compound; space group; case; method; remark; formation energy E_f [eV]
Hf2VN3; P-3m1; neutral N vacancy (next to 6 Hf), 24-atom cell, from the pure elements; MACE-MPA-0 (machine-learned potential); -; 3.33
In7GaAs5Sb3; Pm; neutral As-on-Sb antisite (site 2 of 3), 32-atom cell, from the pure elements; r²SCAN; -; -0.34
trigonal NbW₄AlN₆; P3m1; neutral missing N atom (VN) (site 2 of 6), 48-atom supercell, referenced to the pure elements; HSE; doubtful: it includes the strain energy of another functional's geometry; 0.52
Rh7Al; Fm-3m; neutral Rh vacancy (next to 12 Rh), 32-atom cell, Al-rich; r²SCAN; doubtful; 1.92
TiCu2Al; P2/m; neutral Cu vacancy (next to 4 Al, 6 Cu and 2 Ti), 36-atom cell, from the pure elements; r²SCAN; -; 0.56
TiBr2; C2/m; neutral Br vacancy (site 2 of 2), 36-atom cell, Ti-rich; GAM; doubtful: it includes the strain energy of another functional's geometry; 1.40
rhombohedral SnZnGe₂O₆; R3; neutral missing O atom (VO) (2-fold site), 40-atom supercell, referenced to the pure elements; r²SCAN-L; doubtful: it includes the strain energy of another functional's geometry; 2.60
orthorhombic ordered Ge₀.₇₅Si₀.₂₅; Cmcm; neutral antisite Si on the Ge sublattice (SiGe) (next to 4 Ge), in the germanium-rich limit, using a cell of 32 atoms; rev-vdW-DF2; doubtful: it includes the strain energy of another functional's geometry; -0.17
TlMo2O2Cl7; P-1; neutral O vacancy (site 1 of 2), 24-atom cell, from the pure elements; WC; doubtful: it includes the strain energy of another functional's geometry; 3.72
cubic AuCu₄Sn; F-43m; neutral missing Au atom (VAu), 24-atom supercell, referenced to the pure elements; HSE; doubtful: it includes the strain energy of another functional's geometry; 0.78
rhombohedral Co₃AuSb₁₂; R-3; neutral antisite Co on the Sb sublattice (CoSb) (next to 1 Au, 1 Co and 2 Sb), 32-atom supercell, referenced to the pure elements; r²SCAN; -; 1.49
Ru3PtGa4; R-3m; neutral Ru vacancy (14-fold site), 32-atom cell, from the pure elements; PET-MAD-S 1.6 (machine-learned potential); -; 0.44